Simulation summary

TM predicts that hexagonal LaIr(10-10) surface in P6_3/mmc (11.5 Å thick) (remark: doubtful: it includes the strain energy of another functional's geometry) has a surface energy of 1.15 J m-2.
r2SCAN predicts that a Fe dopant on a Zn site (FeZn) (site 2 of 2) in monoclinic MgCd2Zn2O5 in Cm (sublattice concentration 1/6) has a ΔE_sub of 0.44 eV.
HSE06 gives tetragonal LaZrSi(100) surface in P4/nmm (6.4 Å thick) a calculated band gap of 0.00 eV.
DD-r2SCANH predicts that a neutral Na vacancy (8-fold site) in Na3AlF6 in P21/c (40-atom cell) has a calculated largest spacing between adjacent energy levels near the Fermi level of 9.659 eV, a calculated occupied-unoccupied gap of 3.463 eV, a total magnetization of the cell of 1 Bohr magnetons and a largest atomic spin magnetic moment of 0.836 Bohr magnetons.
mBEEF gives monoclinic AuAsTe(010) surface in Cm (10.0 Å thick) a calculated band gap of 0.00 eV.
PBEsol predicts that tetragonal RuIr8(110) surface in I4/mmm (11.5 Å thick) has a surface energy of 3.26 J m-2.
PBEsol predicts that neutral interstitial Te (Te_i) in orthorhombic Zn4STe3 in Amm2 (32-atom supercell) has a calculated largest spacing between adjacent energy levels near the Fermi level of 0.990 eV and a calculated occupied-unoccupied gap of 0.990 eV.
HISS predicts that the (11-20) surface of Rb4KH5 in R-3m (4.1 Å film) has an ionization energy of 4.28 eV.
optB88-vdW predicts that monoclinic TiSi3C4(010) surface in Cm (7.8 Å thick) (remark: doubtful: it includes the strain energy of another functional's geometry) has a surface energy of 2.38 J m-2.
PBEsol+DMFT predicts that a vanadium dopant on an As site in cubic Cu3AsS4 in P-43m (sublattice concentration 1/4) has a largest long-lived d-shell local moment in the paramagnetic state of 0.068 Bohr magnetons and a largest instantaneous d-shell magnetic moment of 1.823 Bohr magnetons.
PBEsol predicts that the (110) surface of FeCo2Al3 in P4/mmm (6.0 Å film) has a mean nearest-neighbour (NN) spacing of 2.392 Å, a film thickness (nucleus to nucleus) of 4.270 Å and a minimum atomic pair distance r_min of 2.333 Å.
optB88-vdW gives tetragonal ZnAl(100) surface in P4/nmm (4.2 Å thick) a calculated band gap of 0.00 eV.
optB86b-vdW predicts that a 2D sheet of tetragonal Hf3Se2 in I4/mmm (3L) has a DOS within ~0.2 eV of E_F of 0.316 states/eV per atom.
LDA predicts that an Al dopant on a Ge site (AlGe) in trigonal Sc3CoIn3Ge2 in P31m (sublattice concentration 1/6) (remark: doubtful: it includes the strain energy of another functional's geometry) has a ΔE_sub of 0.52 eV.
r2SCAN+D3(BJ) predicts that a neutral Sn-site vacancy (VSn) (next to 3 S and 3 Se) in trigonal TiSnSSe3 in P3m1 (36-atom supercell) has a mean radial displacement of the defect's first coordination shell (positive outward) of -0.212 Å and a largest displacement magnitude among host-lattice atoms of 2.634 Å.
revTPSS predicts that tetragonal Sr2RhPtN in P4/mmm has a DOS within ~0.4 eV of E_F of 0.399 states/eV per atom.
HSE12 predicts that the (100) surface of Ag2CdGeS4 in I-42m (13.9 Å film) has an ionization energy of 7.01 eV.
PET-OMAD-S (machine-learned potential) predicts that a Cd dopant on a Sn site (CdSn) (site 1 of 2) in tetragonal Pd12AgSn3 in P4/mmm (sublattice concentration 1/6) has a ΔE_sub of 1.07 eV.
r2SCAN predicts that a neutral O interstitial defect (O_i) in trigonal CaInVF6 in P312 (27-atom supercell, elemental reference states) (remark: doubtful: it includes the strain energy of another functional's geometry) has an energy of formation of -2.09 eV.
r2SCAN predicts that MgLi2SiSe2S2 in C2 has a formation energy from the elements of -1.23 eV/atom.
PET-OMat-S (machine-learned potential) gives orthorhombic Cu2CdSiS2Te2 in Fmm2 a VRH shear modulus G of 22.23 GPa, a modulus of elasticity (Hill average) of 58.80 GPa, an isotropic Poisson ratio (VRH) of 0.323, a v_L (polycrystal) of 4.077 km s⁻¹, a transverse elastic wave velocity in the polycrystal of 2.086 km s⁻¹ and a Debye temperature (elastic) of 241.7 K.
LDA gives monoclinic NaLi3H4Se4 in P2 a conduction-band effective mass of 0.35 m_0.
PBEsol predicts that orthorhombic SrPdPt2O6 in Cmmm has a DOS within ~0.4 eV of E_F of 0.198 states/eV per atom.
Experimentally, undoped RbSb (P212121) has a band gap of 0.88 eV. LDA predicts that Sn substituting for Sb (7-fold site) in RbSb in P212121 (1 in 16) (remark: doubtful: the moment doesn't fit the electron count, so bands are partly filled on this k-mesh) has a calculated largest spacing between adjacent energy levels near the Fermi level of 0.309 eV and a calculated occupied-unoccupied gap of 0.000 eV.
PBEsol predicts that orthorhombic Au3In2Sb in Cmcm has a mean atomic volume of 22.3 A^3/atom.
SOGGA predicts that trigonal Sr2CaAg3(11-20) surface in P-3m1 (8.0 Å thick) has a DOS within ~0.2 eV of E_F of 0.736 states/eV per atom.
r2SCAN gives a vanadium dopant on a Ti site in monoclinic Ti2MnSe6 in C2/m (sublattice concentration 1/6) a DOS within ~0.4 eV of E_F of 0.286 states/eV per atom, an electron spin polarization in an energy window around E_F of 49.55 %, a total magnetization of the cell of 10.39 Bohr magnetons and a largest atomic spin magnetic moment of 3.311 Bohr magnetons.
r2SCAN predicts that the (010) surface of LiLa2ReO6 in P21/c (11.3 Å film) has a magnetization M of 0.20 Bohr magnetons per atom.
BLYP predicts that cubic Mg2RuH6(111) surface in Fm-3m (11.4 Å thick) has an ionization energy of 5.00 eV.
HSE06 gives Y substituting for Ti in B11 TiAu in P4/nmm (1 in 16) a ΔE_sub of 0.77 eV.
HSE06 predicts that a neutral Co vacancy in MgCoCrS4 in Imma (28-atom cell, from the pure elements) (remark: doubtful: it includes the strain energy of another functional's geometry) has an energy of formation of 5.34 eV.
HSE06 gives a Sn dopant on a P site (SnP) in rhombohedral SrIn2P2 in R-3m (sublattice concentration 1/14) (remark: doubtful: it includes the strain energy of another functional's geometry) a ΔE_sub of 1.91 eV.